Computed values

[HISS] RbScO2, (110) film, about 10 Å thick (on the ordered crystal's own axes), with Na for the outermost Rb: computed smallest direct gap = 4.826 eV
[hybrid DFT (HSE06)] Ra2Sn (111) (space group Fm-3m), 4.9 Å thick: computed smallest direct gap = 0.849 eV
[hybrid DFT (HSE06)] Li4OBr2 (100) (space group I4/mmm), 9.7 Å thick: computed smallest direct gap = 5.159 eV
[HLE17] MoSSe (space group Pmma), two-dimensional crystal, layer count 2: computed smallest direct gap = 1.486 eV